First-principles data

am-InGaZnO4, O atom (bonded to 4 In; 3.32 Å from the defect) at an O vacancy holding two H (charge 0; as two H on metals; the missing O was bonded to 3 In and 1 Zn; nearest metals In at 2.1 Å, In at 2.3 Å, Zn at 2.3 Å, In at 2.4 Å and Zn at 2.9 Å) by HSE06 on r2SCAN geometries (remark: such values missed their lab check; a learned potential made the glass; includes a lasting rearrangement of the glass) → ¹⁷O quadrupolar coupling constant C_Q 2.07 MHz